Relaxed structures from a DFT study of N on O's site next to Zn on Ga's site in InGaZnO4 (P2/m)

They can include metastable forms and reference structures, such as a clean host or a free molecule. Learned potentials proposed many of the starting structures, and made any amorphous part.

A periodic cell (Ga23In24NO95Zn25, charge -2), relaxed in HSE06:
168
Lattice="-6.6269 -7.6318 8.5523 -6.6422 7.5823 -8.6074 -3.3892 -9.5682 -8.6349" pbc="T T T"
O -9.998 -1.917 -14.876
O -13.345 -5.832 -12.813
O -6.713 -5.802 -12.782
O -8.408 -2.949 -12.796
O -10.033 -0.055 -12.767
O -10.006 -5.778 -12.696
O -11.667 -2.937 -12.676
O -8.313 2.842 -12.652
In -11.68 -4.854 -11.687
In -8.366 -4.83 -11.695
In -10.012 -1.979 -11.688
In -8.337 0.901 -11.684
O -11.677 -6.738 -10.694
O -6.715 -3.862 -10.708
O -8.351 -1.028 -10.702
O -8.363 -6.732 -10.564
O -10.015 -3.883 -10.558
Zn -11.693 -6.752 -8.717
Zn -5.036 -6.715 -8.686
Zn -6.689 -3.856 -8.73
Zn -8.324 -1.012 -8.718
Ga -6.718 -9.591 -8.623
Ga -8.372 -6.742 -8.625
Ga -10.016 -3.892 -8.622
Ga -11.666 -1.037 -8.616
Ga -5.041 -1.004 -8.646
Ga -6.672 1.859 -8.608
O -6.755 -7.711 -8.425
O -8.392 -4.857 -8.435
O -10.045 -2.003 -8.432
O -6.721 3.74 -8.406
O -9.967 -7.663 -8.314
O -13.404 -7.6 -8.319
O -11.621 -4.801 -8.318
O -4.993 -4.773 -8.296
O -6.622 -1.932 -8.31
O -8.27 0.924 -8.322
O -8.378 -6.743 -6.466
O -10.026 -3.91 -6.495
O -11.683 -1.045 -6.496
O -6.675 1.848 -6.492
O -6.738 -9.596 -6.445
O -15.08 -6.734 -6.415
O -13.246 -3.837 -6.357
O -3.424 -3.85 -6.423
O -8.256 -0.961 -6.378
O -5.062 -1.011 -6.426
O -9.901 1.89 -6.382
O -8.348 4.69 -6.423
O -13.389 -9.633 -6.301
O -9.921 -9.54 -6.318
O -11.571 -6.689 -6.329
O -4.988 -6.657 -6.327
O -6.618 -3.807 -6.327
O -4.918 4.73 -6.26
Ga -14.986 -10.552 -6.239
Zn -11.678 -10.559 -6.184
Ga -8.334 -10.526 -6.159
Zn -13.337 -7.688 -6.179
Ga -9.979 -7.67 -6.163
Ga -11.63 -4.82 -6.166
Ga -8.276 0.924 -6.158
Zn -5.034 -10.519 -6.062
Zn -6.686 -7.665 -6.056
Ga -3.376 -7.634 -6.111
Zn -8.326 -4.81 -6.068
Ga -5.013 -4.78 -6.124
Zn -9.969 -1.967 -6.095
Ga -6.658 -1.928 -6.124
Zn -3.357 -1.919 -6.042
Zn -4.995 0.92 -6.046
Zn -6.633 3.775 -6.045
O -8.23 0.955 -4.263
O -8.333 -10.547 -4.21
O -9.98 -7.67 -4.213
O -11.647 -4.817 -4.226
O -5.015 -4.789 -4.18
O -9.945 -2.027 -4.154
O -13.273 -1.947 -4.213
O -6.678 -1.931 -4.183
O -9.993 -13.38 -4.111
O -11.619 -10.545 -4.144
O -6.655 -7.656 -4.07
O -13.297 -7.638 -4.138
O -8.293 -4.817 -4.088
O -3.316 -1.906 -4.056
O -4.952 0.945 -4.067
In -13.328 -9.595 -3.242
In -11.672 -12.445 -3.143
In -8.351 -12.449 -3.094
In -10.003 -9.588 -3.134
In -6.685 -9.578 -3.076
In -11.652 -6.724 -3.128
In -8.332 -6.718 -3.079
In -5.017 -6.697 -3.053
In -13.284 -3.856 -3.099
In -9.975 -3.858 -3.091
In -6.67 -3.838 -3.073
In -11.57 -0.971 -3.059
In -8.349 -0.97 -3.051
In -4.998 -0.973 -3.069
In -6.645 1.869 -3.069
In -3.343 -3.823 -3.049
In -1.663 -0.958 -3.049
In -9.958 1.814 -3.046
In -3.324 1.885 -3.033
O -11.696 -14.357 -2.117
O -6.715 -11.496 -2.081
O -8.365 -8.644 -2.095
O -10.01 -5.781 -2.1
O -3.366 -5.743 -2.059
O -11.655 -2.945 -2.089
O -5.018 -2.892 -2.066
N -9.952 -0.041 -2.055
O -6.625 -0.036 -2.066
O -8.384 -14.31 -1.969
O -10.009 -11.48 -1.988
O -11.66 -8.639 -2.026
O -13.298 -5.77 -1.996
O -6.664 -5.756 -1.953
O -8.299 -2.938 -1.952
O -5.019 -8.614 -1.95
O -1.678 -2.857 -1.932
O -3.323 -0.019 -1.929
Ga -10.025 -11.48 -0.053
Zn -6.687 -11.48 -0.097
Zn -8.334 -8.624 -0.111
Zn -9.98 -5.752 -0.114
Zn -3.336 -5.728 -0.07
Zn -11.616 -2.881 -0.109
Zn -4.991 -2.877 -0.076
Zn -9.965 -0.043 -0.116
Zn -6.646 -0.041 -0.089
Ga -8.365 -14.323 -0.034
Ga -6.675 -5.764 -0.008
Ga -8.302 -2.906 -0.013
Ga -1.68 -2.867 0.012
O -11.691 -6.765 0.128
O -8.42 -12.434 0.183
O -10.061 -9.599 0.156
O -5.057 -6.733 0.176
O -6.689 -3.889 0.192
O -1.725 -0.99 0.228
O -9.964 -15.256 0.277
O -6.631 -9.538 0.275
O -8.279 -6.69 0.263
O -9.913 -3.823 0.287
O -3.279 -3.787 0.298
O -8.242 -1.087 0.308
O -4.918 -0.945 0.327
O -11.659 -1.014 0.411
O -6.706 -5.779 2.113
O -8.253 -8.577 2.242
O -9.907 -5.736 2.225
O -8.337 -2.974 2.201
O -4.905 -2.845 2.279
Ga -8.297 -6.695 2.448
Zn -8.337 -12.396 2.518
Ga -6.634 -9.541 2.462
Zn -4.986 -6.684 2.518
Ga -9.942 -3.854 2.456
Zn -6.624 -3.845 2.542
Ga -3.298 -3.82 2.493
O -8.314 -6.69 4.381
O -5.03 -6.621 4.457
In -6.63 -5.73 5.524
O -6.687 -7.637 6.522
Zn -6.613 -7.63 8.501

A periodic cell (Ga23In24NO95Zn25, charge -1, net moment 1 μB), relaxed in HSE06:
168
Lattice="-6.6269 -7.6318 8.5523 -6.6422 7.5823 -8.6074 -3.3892 -9.5682 -8.6349" pbc="T T T"
O -9.946 -2.048 -15.024
Ga -8.349 -2.93 -14.74
O -13.338 -5.793 -12.833
O -6.711 -5.772 -12.804
O -8.355 -2.923 -12.79
O -9.999 -5.763 -12.701
O -11.648 -2.912 -12.685
O -10.005 -0.074 -12.67
O -8.323 2.803 -12.662
In -11.675 -4.83 -11.706
In -8.358 -4.82 -11.683
In -10.006 -1.966 -11.658
In -6.693 -1.961 -11.667
In -8.352 0.886 -11.645
O -11.691 -6.744 -10.712
O -6.716 -3.878 -10.671
O -8.37 -6.722 -10.575
O -10.01 -3.875 -10.556
O -8.341 -1.04 -10.637
Zn -16.649 -9.618 -8.676
Zn -11.679 -6.747 -8.722
Zn -5.042 -6.722 -8.713
Zn -6.686 -3.862 -8.683
Zn -8.336 -1.01 -8.666
Ga -6.727 -9.589 -8.625
Ga -15 -6.759 -8.604
Ga -8.374 -6.739 -8.627
Ga -10.02 -3.887 -8.614
Ga -5.031 -0.999 -8.598
Ga -6.681 1.857 -8.594
O -13.368 -7.756 -8.505
O -6.766 -7.709 -8.472
O -8.405 -4.856 -8.416
O -10.057 -2.005 -8.395
O -6.716 3.737 -8.391
O -9.972 -7.662 -8.339
O -11.621 -4.808 -8.318
O -4.987 -4.789 -8.335
O -6.623 -1.922 -8.288
O -8.276 0.932 -8.281
O -14.943 -6.743 -6.586
O -13.379 -9.635 -6.494
O -6.751 -9.599 -6.465
O -8.407 -6.759 -6.469
O -10.037 -3.908 -6.455
O -11.691 -1.038 -6.451
O -9.957 -9.554 -6.361
O -11.599 -6.709 -6.365
O -13.252 -3.849 -6.353
O -3.414 -3.849 -6.438
O -5.049 -1.003 -6.426
O -6.698 1.85 -6.433
O -8.35 4.701 -6.436
N -5.038 -6.641 -6.296
O -6.62 -3.789 -6.333
O -8.264 -0.957 -6.333
O -9.917 1.894 -6.337
O -4.91 4.757 -6.319
Ga -8.342 -10.52 -6.158
Ga -9.995 -7.675 -6.159
Ga -11.644 -4.828 -6.167
Zn -11.676 -10.543 -6.103
Zn -5.022 -10.499 -6.069
Zn -13.33 -7.694 -6.097
Zn -6.68 -7.654 -6.064
Zn -3.358 -7.653 -6.098
Zn -8.316 -4.823 -6.073
Ga -5.014 -4.769 -6.1
Zn -9.982 -1.966 -6.074
Ga -6.649 -1.922 -6.131
Ga -8.299 0.928 -6.136
Zn -6.639 3.793 -6.051
Zn -3.345 -1.927 -6.033
Zn -4.992 0.932 -6.045
O -8.349 -10.529 -4.216
O -9.998 -7.678 -4.215
O -11.647 -4.833 -4.223
O -13.295 -1.972 -4.216
O -6.657 -1.936 -4.187
O -8.305 0.922 -4.199
O -9.99 -13.392 -4.097
O -11.646 -10.525 -4.116
O -13.298 -7.675 -4.106
O -6.659 -7.65 -4.055
O -8.297 -4.8 -4.083
O -5.011 -4.776 -4.145
O -9.954 -1.948 -4.091
O -11.605 0.915 -4.068
O -4.968 0.944 -4.062
O -3.315 -1.914 -4.048
In -11.668 -12.442 -3.121
In -8.349 -12.433 -3.089
In -10.001 -9.58 -3.103
In -6.681 -9.566 -3.08
In -11.654 -6.73 -3.106
In -8.329 -6.717 -3.08
In -13.302 -3.88 -3.116
In -9.978 -3.866 -3.101
In -6.661 -3.845 -3.057
In -11.627 -1.01 -3.075
In -8.307 -0.991 -3.089
In -4.991 -0.975 -3.06
In -9.954 1.869 -3.066
In -6.639 1.884 -3.068
In -3.325 1.889 -3.053
In -5.005 -6.705 -3.033
In -3.344 -3.83 -3.043
In -1.67 -0.966 -3.03
O -11.717 -14.353 -2.143
O -6.701 -11.48 -2.092
O -8.363 -8.635 -2.083
O -10.007 -5.782 -2.095
O -11.652 -2.945 -2.106
O -5.023 -2.882 -2.051
O -6.669 -0.036 -2.075
O -8.315 -14.316 -1.991
O -10.01 -11.472 -1.996
O -11.65 -8.627 -1.986
O -13.3 -5.778 -1.981
O -3.369 -5.726 -2.023
O -8.314 -2.899 -1.962
O -9.939 -0.053 -1.984
O -5.035 -8.621 -1.918
O -6.668 -5.752 -1.941
O -1.674 -2.881 -1.929
O -3.335 -0.017 -1.94
Zn -6.689 -11.472 -0.104
Zn -8.334 -8.62 -0.099
Zn -9.972 -5.767 -0.11
Zn -3.348 -5.731 -0.05
Zn -11.617 -2.916 -0.118
Zn -4.994 -2.877 -0.069
Zn -6.639 -0.026 -0.09
Ga -10.019 -11.488 -0.044
Ga -5.032 -8.615 0.01
Ga -6.675 -5.759 0.001
Ga -8.316 -2.906 -0.018
Ga -1.688 -2.87 0.016
Ga -9.956 -0.055 -0.036
O -9.97 -15.251 0.069
O -8.407 -12.432 0.124
O -10.054 -9.602 0.157
O -11.695 -6.748 0.163
O -5.064 -6.731 0.203
O -6.708 -3.876 0.188
O -11.529 -0.994 0.227
O -8.345 -1.028 0.183
O -1.741 -0.998 0.186
O -6.632 -9.538 0.309
O -8.273 -6.684 0.289
O -9.909 -3.835 0.281
O -3.288 -3.791 0.324
O -4.939 -0.94 0.31
O -6.694 -5.766 2.146
O -8.334 -2.916 2.148
O -8.256 -8.569 2.253
O -9.895 -5.72 2.251
O -4.923 -2.835 2.271
Ga -9.932 -3.839 2.446
Zn -8.342 -12.442 2.505
Ga -6.648 -9.553 2.452
Ga -8.286 -6.691 2.47
Ga -3.304 -3.8 2.474
Zn -4.991 -6.684 2.562
Zn -6.632 -3.833 2.56
O -8.289 -6.694 4.403
In -6.617 -5.733 5.597
O -6.654 -7.677 6.529

A periodic cell (Ga23In24NO95Zn25, net moment 2 μB), relaxed in HSE06:
168
Lattice="-6.6269 -7.6318 8.5523 -6.6422 7.5823 -8.6074 -3.3892 -9.5682 -8.6349" pbc="T T T"
O -9.964 -1.995 -15.09
Ga -8.354 -2.918 -14.75
O -13.339 -5.797 -12.831
O -6.694 -5.78 -12.78
O -8.378 -2.904 -12.809
O -9.995 -5.768 -12.702
O -11.632 -2.902 -12.696
O -8.316 2.792 -12.662
O -10.014 -0.071 -12.644
In -11.671 -4.831 -11.715
In -8.361 -4.818 -11.695
In -6.694 -1.954 -11.677
In -10.009 -1.97 -11.618
In -8.344 0.892 -11.612
O -11.688 -6.744 -10.715
O -6.728 -3.87 -10.679
O -8.37 -6.719 -10.571
O -10.01 -3.881 -10.556
O -8.337 -1.04 -10.63
Zn -11.66 -6.729 -8.73
Zn -6.701 -3.846 -8.694
Zn -8.335 -1.01 -8.653
Ga -14.911 -6.704 -8.63
Ga -8.399 -6.731 -8.628
Zn -5.151 -6.694 -8.625
Ga -10.022 -3.88 -8.61
Ga -5.027 -0.999 -8.596
Ga -6.675 1.848 -8.582
Zn -6.681 7.472 -8.596
O -13.344 -7.741 -8.486
O -6.816 -7.728 -8.447
O -8.41 -4.852 -8.415
O -10.06 -2 -8.408
O -6.716 3.731 -8.382
O -9.981 -7.664 -8.324
O -11.624 -4.799 -8.316
O -4.985 -4.746 -8.346
O -6.621 -1.92 -8.278
O -8.277 0.932 -8.281
O -14.998 -6.754 -6.604
O -13.386 -9.62 -6.502
O -6.745 -9.601 -6.472
O -8.4 -6.75 -6.46
O -5.015 -6.652 -6.478
O -10.041 -3.896 -6.456
O -9.958 -9.549 -6.36
O -11.605 -6.696 -6.355
O -3.407 -3.877 -6.444
O -11.688 -1.038 -6.446
O -5.045 -1.013 -6.421
O -6.694 1.839 -6.428
O -8.349 4.692 -6.431
O -13.25 -3.838 -6.333
O -6.614 -3.819 -6.339
O -8.262 -0.967 -6.334
O -9.915 1.885 -6.327
O -4.908 4.765 -6.306
Ga -8.347 -10.524 -6.165
Ga -9.998 -7.669 -6.159
Ga -11.643 -4.817 -6.154
Zn -11.679 -10.539 -6.1
Zn -5.033 -10.516 -6.067
Zn -13.337 -7.68 -6.097
Zn -6.685 -7.662 -6.063
Zn -8.33 -4.814 -6.071
Ga -5.007 -4.798 -6.14
Zn -9.981 -1.96 -6.058
Ga -6.644 -1.938 -6.137
Ga -8.296 0.918 -6.131
Zn -6.637 3.782 -6.052
Zn -3.36 -7.647 -5.974
Zn -3.342 -1.94 -6.04
Zn -4.986 0.922 -6.037
O -8.345 -10.52 -4.223
O -10 -7.673 -4.216
O -11.645 -4.824 -4.211
O -5.009 -4.822 -4.197
O -13.292 -1.951 -4.191
O -6.657 -1.947 -4.193
O -8.302 0.912 -4.193
O -10.005 -13.384 -4.091
O -11.649 -10.524 -4.113
O -13.309 -7.665 -4.11
O -6.641 -7.638 -4.083
O -8.303 -4.797 -4.085
O -9.953 -1.944 -4.076
O -3.313 -1.921 -4.051
O -11.608 0.908 -4.06
O -4.958 0.941 -4.051
In -11.667 -12.436 -3.093
In -8.344 -12.423 -3.109
In -10 -9.573 -3.11
In -6.678 -9.56 -3.098
In -11.653 -6.726 -3.103
In -8.33 -6.714 -3.092
In -13.299 -3.877 -3.109
In -9.977 -3.863 -3.085
In -6.659 -3.853 -3.082
In -3.346 -3.841 -3.068
In -11.62 -1.007 -3.058
In -8.304 -0.996 -3.078
In -4.993 -0.983 -3.068
In -9.946 1.867 -3.076
In -6.635 1.878 -3.07
In -5.015 -6.701 -3.011
In -1.676 -0.969 -3.024
In -3.322 1.889 -3.025
O -11.689 -14.361 -2.067
O -6.693 -11.474 -2.107
O -8.354 -8.628 -2.096
O -10.004 -5.782 -2.092
O -11.655 -2.936 -2.092
O -5.022 -2.903 -2.071
O -6.663 -0.043 -2.071
O -8.315 -14.311 -1.996
O -9.995 -11.466 -1.999
O -11.651 -8.627 -1.985
O -13.295 -5.776 -1.972
O -3.373 -5.721 -2.023
O -8.308 -2.902 -1.958
O -9.944 -0.043 -1.969
O -5.045 -8.62 -1.916
O -6.672 -5.749 -1.945
O -1.677 -2.887 -1.93
O -3.333 -0.024 -1.931
Ga -10.005 -11.472 -0.055
Zn -6.666 -11.441 -0.123
Zn -8.329 -8.609 -0.111
Zn -9.97 -5.77 -0.108
Zn -11.612 -2.931 -0.108
Zn -5.002 -2.891 -0.086
Zn -6.646 -0.03 -0.085
N -9.963 -15.264 0.007
Ga -5.035 -8.611 0.018
Ga -6.679 -5.757 0.001
Zn -3.352 -5.74 -0.046
Ga -8.318 -2.908 -0.015
Ga -1.699 -2.906 0.012
Ga -9.954 -0.051 -0.026
Ga -3.36 -0.038 0.012
O -8.378 -12.408 0.125
O -10.042 -9.594 0.165
O -11.688 -6.752 0.17
O -5.07 -6.728 0.202
O -6.71 -3.879 0.198
O -11.539 -0.994 0.239
O -8.351 -1.028 0.188
O -1.768 -1.034 0.19
O -6.636 -9.527 0.317
O -8.271 -6.683 0.299
O -9.909 -3.839 0.289
O -3.301 -3.804 0.333
O -4.952 -0.96 0.316
O -6.695 -5.766 2.166
O -8.339 -2.91 2.153
O -8.256 -8.566 2.276
O -9.894 -5.718 2.266
O -4.924 -2.838 2.287
Zn -8.326 -12.435 2.51
Ga -6.648 -9.542 2.466
Ga -8.288 -6.69 2.475
Ga -9.928 -3.839 2.459
Ga -3.309 -3.808 2.474
Zn -4.99 -6.685 2.561
Zn -6.637 -3.828 2.554
O -8.287 -6.687 4.427
In -6.621 -5.724 5.548
O -6.655 -7.643 6.572

A periodic cell (Ga23In24NO95Zn25, charge +2, net moment 2 μB), relaxed in HSE06:
168
Lattice="-6.6269 -7.6318 8.5523 -6.6422 7.5823 -8.6074 -3.3892 -9.5682 -8.6349" pbc="T T T"
O -9.955 -1.843 -15.076
Ga -8.353 -2.892 -14.738
O -13.408 -5.839 -12.77
O -6.72 -5.775 -12.809
O -8.401 -2.891 -12.802
O -10.014 -5.781 -12.692
O -11.626 -2.892 -12.692
O -10.019 -0.084 -12.669
O -8.31 2.796 -12.625
In -11.673 -4.832 -11.703
In -8.367 -4.82 -11.705
In -6.692 -1.961 -11.663
In -10.007 -1.991 -11.571
In -8.315 0.9 -11.583
O -11.739 -6.775 -10.748
O -6.727 -3.883 -10.684
O -8.379 -6.72 -10.568
O -8.348 -1.031 -10.629
O -10.018 -3.901 -10.549
Zn -11.602 -6.732 -8.754
Zn -5.146 -6.646 -8.751
Ga -13.323 -9.61 -8.667
Zn -6.692 -3.852 -8.696
Ga -6.728 -9.598 -8.625
Ga -8.369 -6.724 -8.623
Ga -10.023 -3.887 -8.594
Ga -11.658 -1.013 -8.576
Zn -8.332 -1.021 -8.645
Ga -5.031 -1 -8.588
Ga -6.672 1.86 -8.563
O -13.214 -7.778 -8.408
O -6.757 -7.704 -8.441
O -8.4 -4.849 -8.41
O -10.061 -2.002 -8.422
O -6.729 3.749 -8.363
O -9.942 -7.658 -8.328
Zn -14.582 -6.519 -8.252
O -11.629 -4.807 -8.346
O -4.958 -4.765 -8.344
O -6.619 -1.936 -8.285
O -8.29 0.937 -8.271
O -13.376 -9.637 -6.463
O -6.725 -9.582 -6.501
O -8.368 -6.753 -6.461
O -4.864 -6.721 -6.479
O -10.043 -3.897 -6.465
O -9.968 -9.534 -6.391
O -15.055 -6.794 -6.362
O -3.407 -3.875 -6.428
O -11.675 -1.029 -6.425
O -8.258 -0.993 -6.359
O -5.048 -1.019 -6.435
O -6.689 1.848 -6.449
O -8.367 4.707 -6.38
O -11.583 -6.68 -6.326
O -6.59 -3.851 -6.345
O -13.23 -3.843 -6.314
O -9.899 1.884 -6.252
O -4.935 4.798 -6.318
Ga -8.344 -10.487 -6.219
Ga -9.979 -7.658 -6.155
Ga -8.273 0.893 -6.179
Zn -11.667 -10.547 -6.088
Zn -5.029 -10.497 -6.068
Zn -6.655 -7.656 -6.083
Ga -11.634 -4.813 -6.118
Zn -8.327 -4.814 -6.079
Ga -4.979 -4.813 -6.15
Ga -6.637 -1.96 -6.148
Zn -13.254 -7.727 -6.036
Zn -9.974 -1.967 -6.042
Zn -3.352 -1.94 -6.047
Zn -4.994 0.916 -6.047
Zn -6.646 3.784 -6.044
Ga -3.344 -7.645 -5.894
O -8.342 -10.405 -4.271
O -9.997 -7.662 -4.211
O -5.004 -4.858 -4.211
O -11.639 -4.814 -4.179
O -13.3 -1.961 -4.202
O -6.659 -1.966 -4.203
O -8.226 0.849 -4.234
O -9.942 -13.416 -4.053
O -11.631 -10.53 -4.1
O -13.293 -7.666 -4.071
O -6.62 -7.616 -4.103
O -8.316 -4.793 -4.093
O -3.344 -1.953 -4.058
O -9.956 -1.936 -4.059
O -4.987 0.917 -4.062
O -11.604 0.974 -4.016
In -8.356 -12.267 -3.298
In -9.829 1.777 -3.247
In -11.676 -12.444 -3.117
In -10.012 -9.537 -3.082
In -6.662 -9.521 -3.099
In -11.643 -6.714 -3.071
In -8.335 -6.708 -3.112
In -13.293 -3.867 -3.081
In -9.979 -3.861 -3.06
In -6.663 -3.864 -3.118
In -3.358 -3.859 -3.066
In -11.634 -1.01 -3.063
In -8.289 -1.034 -3.054
In -5.007 -1.001 -3.068
In -6.623 1.866 -3.055
In -3.384 1.874 -3.051
In -5.025 -6.694 -2.996
In -1.723 -1.023 -3.041
O -11.737 -14.393 -2.178
O -6.733 -11.483 -2.155
O -8.337 -8.612 -2.09
O -9.988 -5.779 -2.072
O -11.658 -2.915 -2.065
O -5.035 -2.93 -2.075
O -6.666 -0.055 -2.055
O -9.963 -11.491 -2.031
O -11.656 -8.626 -1.979
O -6.677 -5.744 -1.954
O -3.375 -5.746 -2.023
O -9.951 -0.012 -1.987
O -5.031 -8.596 -1.914
O -13.292 -5.762 -1.948
O -8.294 -2.924 -1.945
O -1.705 -2.901 -1.909
O -3.354 -0.04 -1.92
O -9.109 -14.781 -1.348
N -9.792 -15.171 -0.382
Zn -6.635 -11.4 -0.159
Zn -13.272 -0.191 -0.156
Ga -9.981 -11.465 -0.075
Zn -8.323 -8.619 -0.102
Zn -9.981 -5.759 -0.091
Zn -3.349 -5.731 -0.055
Zn -11.619 -2.912 -0.081
Zn -5.004 -2.893 -0.111
Zn -6.647 -0.028 -0.068
Ga -6.674 -5.751 -0.044
Ga -8.313 -2.912 -0.005
Ga -1.703 -2.897 0.022
O -10.047 -9.598 0.137
O -8.339 -12.288 0.178
O -11.693 -6.755 0.162
O -5.074 -6.703 0.238
O -6.697 -3.893 0.247
O -8.353 -1.04 0.181
O -1.723 -1.015 0.22
O -6.608 -9.509 0.312
O -8.249 -6.668 0.321
O -9.913 -3.82 0.302
O -11.543 -0.953 0.258
O -4.935 -0.972 0.332
O -3.311 -3.799 0.373
O -8.263 -8.597 2.23
O -9.924 -5.711 2.224
O -8.334 -2.914 2.173
O -6.714 -5.782 2.308
Ga -8.33 -6.713 2.395
Ga -9.947 -3.827 2.44
O -4.923 -2.817 2.38
Ga -6.64 -9.545 2.461
Zn -4.987 -6.68 2.539
Zn -6.636 -3.831 2.526
Ga -3.319 -3.808 2.467
Zn -8.324 -12.353 2.57
O -8.431 -6.774 4.35
In -6.803 -5.83 5.273
O -6.716 -7.668 6.474

A periodic cell (Ga23In24NO95Zn25, charge +2, net moment 2 μB), relaxed in HSE06:
168
Lattice="-6.6269 -7.6318 8.5523 -6.6422 7.5823 -8.6074 -3.3892 -9.5682 -8.6349" pbc="T T T"
O -9.983 -1.945 -14.909
Ga -8.349 -2.919 -14.751
O -13.353 -5.833 -12.822
O -6.713 -5.757 -12.847
O -8.349 -2.929 -12.813
O -10.01 -0.046 -12.799
O -9.985 -5.801 -12.703
O -11.647 -2.962 -12.558
O -8.289 2.848 -12.65
In -11.656 -4.911 -11.699
In -8.362 -4.831 -11.689
In -9.967 -1.983 -11.699
In -6.689 -1.963 -11.674
In -8.316 0.905 -11.667
O -11.695 -6.807 -10.709
O -6.721 -3.887 -10.69
O -8.353 -1.02 -10.684
O -8.337 -6.758 -10.605
O -10.005 -3.891 -10.557
Zn -4.998 -6.69 -8.779
Zn -11.687 -6.753 -8.728
Ga -8.429 -6.717 -8.694
Zn -6.695 -3.865 -8.71
Zn -8.333 -1.008 -8.699
Ga -13.358 -9.616 -8.631
Ga -15.011 -6.781 -8.647
Zn -13.331 -3.974 -8.592
Ga -10.014 -3.879 -8.628
Ga -11.631 -1.001 -8.586
Ga -5.042 -1.001 -8.594
Ga -6.697 1.862 -8.572
O -8.405 -4.851 -8.451
O -6.769 -7.752 -8.417
O -13.398 -7.732 -8.439
O -9.985 -7.665 -8.372
O -10.049 -1.995 -8.429
O -6.748 3.758 -8.384
O -11.592 -4.829 -8.292
O -5.001 -4.791 -8.295
O -6.634 -1.935 -8.296
O -8.282 0.918 -8.296
O -13.382 -9.632 -6.504
O -15.016 -6.773 -6.473
O -8.451 -6.695 -6.523
O -10.04 -3.868 -6.455
O -11.761 -1.071 -6.543
O -6.72 1.849 -6.451
Zn -6.665 -7.398 -6.446
O -3.399 -3.861 -6.443
O -13.254 -3.795 -6.427
O -5.056 -1.027 -6.441
O -8.369 4.721 -6.404
Zn -8.463 -10.581 -6.325
O -10.031 -9.499 -6.35
O -11.606 -6.686 -6.34
O -4.925 -6.623 -6.321
O -6.621 -3.829 -6.333
O -8.277 -0.973 -6.347
O -9.918 1.869 -6.345
O -4.932 4.771 -6.336
Ga -11.626 -4.809 -6.16
Ga -6.666 -1.944 -6.163
Zn -11.677 -10.544 -6.098
Zn -13.309 -7.696 -6.103
Ga -10.01 -7.659 -6.145
Ga -3.343 -7.636 -6.131
Zn -8.35 -4.78 -6.061
Ga -4.997 -4.754 -6.127
Zn -9.993 -1.941 -6.068
Zn -3.34 -1.927 -6.082
Ga -8.305 0.905 -6.138
Zn -5.005 0.925 -6.102
Zn -6.643 3.775 -6.048
Zn -4.976 -10.558 -5.916
O -6.838 -9.373 -5.742
N -7.074 -8.953 -4.488
O -6.78 -7.662 -4.371
O -9.986 -7.666 -4.192
O -11.674 -4.792 -4.221
O -5.01 -4.801 -4.178
O -13.278 -1.976 -4.152
O -6.681 -1.966 -4.218
O -8.312 0.892 -4.199
O -10.029 -13.423 -4.112
O -11.642 -10.531 -4.109
O -13.29 -7.673 -4.114
O -8.312 -4.819 -4.073
O -9.987 -1.923 -4.087
O -3.297 -1.925 -4.103
O -11.617 0.871 -4.089
O -4.986 0.929 -4.12
In -5.019 -1.001 -3.169
In -3.33 1.903 -3.2
In -11.686 -12.454 -3.137
In -8.394 -12.508 -3.08
In -10.033 -9.588 -3.056
In -11.666 -6.714 -3.116
In -9.998 -3.84 -3.104
In -6.669 -3.849 -3.072
In -8.316 -1 -3.079
In -9.963 1.837 -3.082
In -6.638 1.844 -3.077
In -8.412 -6.682 -3.023
In -4.92 -6.642 -3.044
In -13.299 -3.874 -3.01
In -3.324 -3.802 -3.044
In -11.619 -0.996 -3.002
In -6.558 -9.713 -2.452
O -11.736 -14.402 -2.166
O -8.353 -8.619 -2.115
O -10.058 -5.744 -2.076
O -11.651 -2.919 -2.056
O -5.014 -2.878 -2.081
O -6.642 -0.075 -2.088
O -3.328 0.002 -2.083
O -8.385 -14.388 -1.983
O -6.724 -11.708 -2.019
O -10.033 -11.51 -1.965
O -11.65 -8.621 -1.981
O -4.915 -8.495 -1.99
O -13.298 -5.775 -1.964
O -6.653 -5.837 -2.025
O -3.314 -5.704 -2.046
O -8.324 -2.907 -1.981
O -1.689 -2.804 -1.885
O -9.958 -0.044 -1.943
Ga -3.337 -0.005 -0.26
O -6.578 -9.562 -0.165
Zn -8.339 -8.616 -0.07
Zn -10.001 -5.748 -0.094
Zn -3.322 -5.718 -0.054
Zn -11.638 -2.898 -0.071
Zn -4.984 -2.876 -0.083
Zn -6.646 -0.022 -0.098
Ga -10.024 -11.5 -0.022
Ga -6.661 -5.76 -0.03
Ga -8.316 -2.901 -0.031
Zn -0.044 0.001 -0.017
O -6.703 -3.885 0.101
Ga -1.711 -2.833 0.063
O -8.427 -12.49 0.182
O -10.048 -9.608 0.151
O -11.707 -6.751 0.18
O -8.274 -6.673 0.246
O -5.046 -6.711 0.167
O -8.351 -1.023 0.161
O -9.98 -15.266 0.283
O -9.919 -3.816 0.29
O -3.286 -3.783 0.326
O -11.595 -0.948 0.288
O -4.849 -0.883 0.291
O -1.834 -0.915 0.356
O -6.683 -5.773 2.098
O -8.318 -2.912 2.116
O -8.191 -8.608 2.151
O -9.891 -5.723 2.229
O -4.932 -2.911 2.28
Ga -8.277 -6.693 2.39
Ga -9.93 -3.825 2.398
Zn -8.332 -12.425 2.532
Zn -4.993 -6.687 2.539
Zn -6.639 -3.846 2.542
Ga -3.324 -3.83 2.485
Ga -6.643 -9.558 2.604
O -8.28 -6.729 4.322
In -8.297 -8.599 5.463
In -6.648 -5.767 5.506
O -6.702 -7.657 6.548
